When the reaction CH3C(O)OOH + SiH(SiH3)(OSiH3)2 → CH3COOH + SiH(OSiH3)3 in aqueous solution (solutes in molecular (undissociated) form, 1 M in pure water, implicit solvation only) is calculated with r2SCAN-D4/SMD//B3LYP-D4 (remark: checked against only a few measurements), the ΔG_rxn at 25 °C is -534.7 kJ mol⁻¹.

When the aqueous reaction H2O2 + GeH(GeH3)(SiH3)2 → H2O + GeH(GeH3)(SiH3)(OSiH3) (undissociated molecules at 1 mol/L in pure water, no explicit solvent) is calculated with LC-ωPBE-D3(BJ)/SMD//B3LYP-D4 (remark: checked against only a few measurements), the ΔG_rxn at 25 °C is -405.5 kJ mol⁻¹.

We ran r2SCAN-D4/SMD//B3LYP-D4 on the aqueous reaction H3PO4 + Zn(OH)(OSn(OH)3)(H2O)2 → Zn(OH)(OP(O)(OH)2)(H2O)2 + Sn(OH)4 (solutes in molecular (undissociated) form, 1 M in pure water, implicit solvation only) (remark: checked against only a few measurements) and found that its ΔG_rxn at 25 °C is -68.8 kJ mol⁻¹.

When the reaction H2O2 + S(GeH3)(GeH2OH) → H2O + S(GeH3)(OGeH2OH) in aqueous solution (solutes in molecular (undissociated) form, 1 M in pure water, implicit solvation only) is calculated with ωB97M-V/C-PCM//B3LYP-D4 (remark: checked against only a few measurements), the ΔG_rxn at 25 °C is -171.5 kJ mol⁻¹.